## U4CPS2 in R-3m
r2SCAN results
remark: the magnetic order is undecided
max. atomic moment: 2.20 μ_B
volume magnetization μ0M: 0.05 T
absolute value of the spin polarization at EF: 25 %
energy advantage of parallel spin alignment over the best alternative arrangement: 0.0 meV per magnetic atom

## LaPt2Si2 in P4/nmm, without spin polarization
r2SCAN results
formation enthalpy: -1.19 eV atom⁻¹

## Na2SnS3 in P21
r2SCAN results
mean atomic volume: 23.5 Å³ per atom

## Rb2MgH4 in Pnma
r2SCAN results
formation enthalpy: -0.30 eV atom⁻¹

## LiOsO2F2 in P2/c
r2SCAN results
mean atomic volume: 11.0 Å³ per atom

## Lu3RhAg2Al3 in P-62m
r2SCAN results
total magnetic moment per atom: 0.00 μ_B/atom

## MgMn2Cl6 in C2/m
r2SCAN+rVV10 results
total magnetic moment per atom: 0.00 μ_B/atom

## Cs2Pb2O3 in R-3m
r2SCAN+rVV10 results
formation enthalpy: -1.42 eV atom⁻¹